DFT results

We ran r2SCAN meta-GGA on a random alloy of In1.5Sc4.5WO12 in R-3 and found that its mean nearest neighbour distances (In–O) is 2.18 Å and its mean nearest neighbour distances (Sc–O) is 2.14 Å. When a random alloy of CdSi0.25Sn0.75As2 in I-42d is calculated with r2SCAN+rVV10, the mean nearest neighbour distances (Sn–As) is 2.61 Å and the mean nearest neighbour distances (Si–As) is 2.38 Å. We ran r2SCAN+rVV10 on a random alloy of InP0.111As0.889 in F-43m and found that its mean nearest neighbour distances (In–P) is 2.57 Å and its mean nearest neighbour distances (In–As) is 2.63 Å. We ran r2SCAN meta-GGA on a random alloy of Fe3B0.25C0.75 in Pnma and found that its mean nearest neighbour distances (Fe–B) is 2.14 Å and its mean nearest neighbour distances (Fe–C) is 2.10 Å. When a random alloy of SrGa1.5Al2.5O7 in C2/c is calculated with r2SCAN meta-GGA, the mean nearest neighbour distances (Ga–O) is 1.84 Å and the mean nearest neighbour distances (Al–O) is 1.77 Å. When a random alloy of Ge0.75Sn0.25S in Pnma is calculated with r2SCAN+rVV10, the mean nearest neighbour distances (Ge–S) is 2.43 Å and the mean nearest neighbour distances (Sn–S) is 2.64 Å. We ran r2SCAN meta-GGA on a random alloy of Sr0.631Ba0.369O in Fm-3m and found that its mean nearest neighbour distances (Ba–O) is 2.72 Å and its mean nearest neighbour distances (Sr–O) is 2.62 Å. We ran r2SCAN meta-GGA on a random alloy of Mn0.75Ga0.25Pd2 in Pnma and found that its mean nearest neighbour distances (Mn–Mn) is 3.04 Å, its mean nearest neighbour distances (Mn–Ga) is 3.12 Å, its mean nearest neighbour distances (Mn–Pd) is 2.71 Å, its mean nearest neighbour distances (Ga–Ga) is 3.21 Å and its mean nearest neighbour distances (Ga–Pd) is 2.68 Å. We ran r2SCAN+rVV10 on a random alloy of V0.367Hg0.633Se in F-43m and found that its mean nearest neighbour distances (Hg–Se) is 2.68 Å and its mean nearest neighbour distances (V–Se) is 2.49 Å. When a random alloy of Hf0.5Ta0.5C in Fm-3m is calculated with r2SCAN meta-GGA, the mean nearest neighbour distances (Hf–C) is 2.29 Å and the mean nearest neighbour distances (Ta–C) is 2.26 Å. When a random alloy of GdAl0.875Ti0.125O3 in Pnma is calculated with r2SCAN+U, the mean nearest neighbour distances (Ti–O) is 2.01 Å and the mean nearest neighbour distances (Al–O) is 1.91 Å. When a random alloy of RuAl0.267Si0.733 in Pm-3m is calculated with r2SCAN meta-GGA, the mean nearest neighbour distances (Ru–Si) is 2.52 Å and the mean nearest neighbour distances (Ru–Al) is 2.56 Å. When a random alloy of AlAs0.892P0.108 in F-43m is calculated with r2SCAN meta-GGA, the mean nearest neighbour distances (Al–P) is 2.39 Å and the mean nearest neighbour distances (Al–As) is 2.46 Å. When a random alloy of Lu0.042Al1.958O3 in R-3c is calculated with r2SCAN meta-GGA, the mean nearest neighbour distances (Al–O) is 1.92 Å and the mean nearest neighbour distances (Lu–O) is 2.14 Å. We ran r2SCAN meta-GGA on a random alloy of MgSi0.875Ge0.125P2 in I-42d and found that its mean nearest neighbour distances (Si–P) is 2.25 Å and its mean nearest neighbour distances (Ge–P) is 2.32 Å. When a random alloy of Ni0.333Zn2.667V2O8 in Cmce is calculated with r2SCAN+U, the mean nearest neighbour distances (Ni–O) is 2.07 Å and the mean nearest neighbour distances (Zn–O) is 2.09 Å. We ran r2SCAN meta-GGA on a random alloy of Cu2ZnSi0.5Sn0.5S4 in Pmn2_1 and found that its mean nearest neighbour distances (Si–S) is 2.16 Å and its mean nearest neighbour distances (Sn–S) is 2.42 Å. When a random alloy of ScAs0.267S0.733 in Fm-3m is calculated with r2SCAN meta-GGA, the mean nearest neighbour distances (Sc–S) is 2.64 Å and the mean nearest neighbour distances (Sc–As) is 2.66 Å. We ran r2SCAN meta-GGA on a random alloy of Mn0.25Ta0.75B2 in P6/mmm and found that its mean nearest neighbour distances (Ta–B) is 2.43 Å and its mean nearest neighbour distances (Mn–B) is 2.41 Å. When a random alloy of Mg0.114Cd0.886Te in F-43m is calculated with r2SCAN+rVV10, the mean nearest neighbour distances (Cd–Te) is 2.82 Å and the mean nearest neighbour distances (Mg–Te) is 2.79 Å. When a random alloy of Pd0.062Cd0.938Se in P6_3mc is calculated with r2SCAN+rVV10, the mean nearest neighbour distances (Cd–Se) is 2.64 Å and the mean nearest neighbour distances (Pd–Se) is 2.53 Å. We ran r2SCAN meta-GGA on a random alloy of ZnGe0.75Ti0.25O3 in R-3 and found that its mean nearest neighbour distances (Ti–O) is 1.97 Å and its mean nearest neighbour distances (Ge–O) is 1.91 Å. We ran r2SCAN+rVV10 on a random alloy of Ir0.381Pt0.619S2 in P-3m1 and found that its mean nearest neighbour distances (Pt–S) is 2.39 Å and its mean nearest neighbour distances (Ir–S) is 2.36 Å. We ran r2SCAN meta-GGA on a random alloy of Mn0.25Cr0.75Au4 in I4/m and found that its mean nearest neighbour distances (Cr–Au) is 2.88 Å and its mean nearest neighbour distances (Mn–Au) is 2.88 Å.